First-principles data

Within rev-vdW-DF2, Al(CH<sub>3</sub>)<sub>2</sub>Cl on Al/Sc-terminated Al<sub>3</sub>Sc(111) in the presence of preadsorbed scandium (10.3 × 10¹⁴ atoms/cm²) (surface cell area 1.16 nm²) (remark: the surface itself rearranges; the program warned about an electronic state; an adsorbed state may be short-lived; it may split as it lands) is found to have a smallest bond length between Al of the adsorbate and Sc of the surface of 2.72 Å, a smallest bond length between C of the adsorbate and Sc of the surface of 2.32 Å, a smallest bond length between Cl of the adsorbate and Sc of the surface of 2.47 Å, a d(Al–C) in the adsorbate of 2.13 Å and a d(Al–Cl) in the adsorbate of 2.47 Å.